Calculated properties

Compound	Symmetry	Case	Method	Nearest-neighbor distance averaged over all atoms [Å]	out-of-plane distance between the outermost atoms [Å]	Average interlayer spacing [Å]
rhombohedral Sb$_2$Te$_3$	R$\bar{3}$m	two-dimensional crystal, 3 layers	PBE+D3(BJ)	3.032	27.23	9.937